Q: What does PBEsol give for Hf2FeLiO6 (R3)?
A: The Debye temperature Θ_D from the average sound velocity is 417.0 K.

Task: estimate the r2SCAN result for Sc6AsS5 (C2/m).
Answer: Debye temperature Θ_D from the average sound velocity 500.9 K